Computed values

r²SCAN run on NbNi4Al5 (space group P4/mmm) finished: elastic constant C11 = 255 GPa, elastic constant C12 = 128 GPa, elastic constant C13 = 135 GPa, elastic constant C33 = 237 GPa, elastic constant C44 = 131 GPa, elastic constant C66 = 103 GPa
r²SCAN run on BaNiIrAs2 (space group I-4m2) finished: distance between the nearest iridium and arsenic atoms = 2.42 angstrom, distance between the nearest nickel and arsenic atoms = 2.42 angstrom, distance between the nearest barium and arsenic atoms = 3.41 angstrom
r²SCAN run on GeO2 (germanium oxide) (space group C2/c) finished: distance between the nearest germanium and oxygen atoms = 1.71 angstrom
r²SCAN run on BaMn3Ge2 (space group P63/mmc) finished: number of 5p electrons per barium atom in filled states = 6.0, centre of gravity of the occupied Ba 5p states with respect to the Fermi energy = -13.73 eV, number of 3d electrons per manganese atom in filled states = 5.5, centre of gravity of the occupied Mn 3d states with respect to the Fermi energy = -3.36 eV, number of 4s electrons per germanium atom in filled states = 1.6, centre of gravity of the occupied Ge 4s states with respect to the Fermi energy = -8.57 eV
r²SCAN run on Pd6ZnAs (space group P4/mmm) finished: magnitude of e²qQ/h at the As site = 8.27 MHz, frequency of the uppermost As NQR line = 4.14 MHz
r²SCAN run on Ir3Si (space group I4/mcm) finished: ε2^inter(3 eV) = 29, ε2^inter(5 eV) = 11
r2SCAN+rVV10 run on Hg2PuCl8 (space group P-1) finished: heat of formation = -1.4 eV per atom
r²SCAN run on Ta2NbRu (space group P4/mmm) finished: DOS at EF with SOC = 0.45 per eV per atom, cohesion energy calculated with SO coupling = 7.19 eV per atom
r²SCAN run on Hf2NbRh (space group P4/mmm) finished: reflectance (λ = 450 nm) = 46 %, reflectance (λ = 550 nm) = 58 %, reflectance (λ = 633 nm) = 62 %, reflectance (λ = 650 nm) = 62 %
r²SCAN run on Y3AuIn2 (space group P4/mmm) finished: ε′(633 nm) = -1.8, imaginary part of the dielectric function at 633 nm = 20
r²SCAN run on Ti2V3B6 (space group Cmmm) finished: B–B nearest-neighbor distance = 1.72 angstrom, distance between the nearest vanadium and boron atoms = 2.26 angstrom, distance between the nearest titanium and boron atoms = 2.28 angstrom
HSE06 run on FeOBr (space group Pmmn) finished: calculated energy band gap = 2.3 eV